First-principles data

According to DFT-r2SCAN, rhombohedral TiW₄ (No. 166) has a total magnetic moment per atom of 0.00 μ_B/atom.
According to r2SCAN+DMFT at 600 K with a fixed double counting, paramagnetic, with an assumed rate for phonons, hexagonal MnRhAs (No. 189) has a dc resistivity ρ at T = 600 K (DMFT) of 188 micro-ohm cm and a paramagnetic-state thermoelectric power at 600 K from dynamical mean-field theory of -8 uV/K.